Task: estimate the r²SCAN result for a Zn atom (neighbours O at 1.96, 1.97, 1.99 and 2.02 Å; nearest metal In at 2.96 Å; 2.57 Å from the defect) at interstitial H (charge +1; as a hydroxyl; nearest metals Zn at 2.6 Å, Zn at 2.6 Å and In at 3.1 Å) in low-density amorphous InGaZnO4 (4.75 g/cm³) (remark: not checked against measurements; a learned potential made the glass; without the cell's charged background, about 0.2 eV higher per unit of positive charge; with the core hole its sign may differ).
Answer: Zn 1s XPS binding energy shift (initial-state approximation) referenced to the mean of all Zn sites in the defect-free film -0.24 eV and initial-state Zn 1s core-level binding energy shift relative to the same atom in the defect-free structure 0.39 eV

Q: What does transition-state theory on r2SCAN+rVV10 give for the reaction O-H* + Mo(C6H6)2 → O-Mo(C6H6)(C6H6·H)* on amorphous SiO2 with 4.1×10¹⁴ OH/cm² (10 Pa gas pressure, 1.45 nm² cell) (remark: this method missed its lab check on sticking probabilities; a lower path may exist; a structure isn't fully relaxed; one patch of a glass that a learned potential made; the product can fall back, so it assumes a further step that takes 1 s; the slab has a lower form)?
A: The log10 of the site-normalized net reaction rate in s⁻¹ at 150 °C, with competing channels neglected is -3.1, the log10 of the site-normalized net reaction rate in s⁻¹ at 250 °C, with competing channels neglected is -5.2, the log10 of the site-normalized net reaction rate in s⁻¹ at 350 °C, with competing channels neglected is -6.6 and the log10 of the site-normalized net reaction rate in s⁻¹ at 450 °C, with competing channels neglected is -7.6.